mTASK run on wurtzite CdTe [P63mc], +2.4% shear strain between [11-20] and [1-100] finished: hole effective mass (harmonic mean over directions) = 0.342 m0 [experiment: unstrained CdTe (zincblende, F-43m): hole mass 0.63 m_e (300 K)]
DFT (PBEsol) run on YScTl2Se4 (yttrium scandium thallium selenide) [P2/m] finished: hole effective mass (harmonic mean over directions) = 0.219 m0, Voigt–Reuss–Hill shear modulus = 27.37 GPa, modulus of elasticity (Hill average) = 68.78 GPa, Poisson's ratio νH in the Hill approximation = 0.257, polycrystalline P-wave velocity = 3.519 km/s
rVV10 run on C6H6Se4 [P21], at 0.5 gigapascals (remark: doubtful) finished: hole effective mass (harmonic mean over directions) = 1.485 m0
DFT (PBEsol) run on H4K2O10S2Sn [P-1] finished: hole effective mass (harmonic mean over directions) = 1.319 m0
r²SCAN+D3(BJ) run on C8H16N2O8S2 [P-1] (remark: doubtful: the cell isn't fully relaxed) finished: hole effective mass (harmonic mean over directions) = 6.813 m0
r²SCAN+D3(BJ)-ATM run on C6H6In2F2O4 [P-1], at 0.5 gigapascals (remark: doubtful) finished: hole effective mass (harmonic mean over directions) = 3.292 m0
optB88-vdW run on Hf3ZrS8 (hafnium zirconium sulfide) [R-3m] finished: hole effective mass (harmonic mean over directions) = 0.359 m0
r2SCAN meta-GGA run on AgAs2Sc3Te2 [P-4m2] finished: hole effective mass (harmonic mean over directions) = 1.358 m0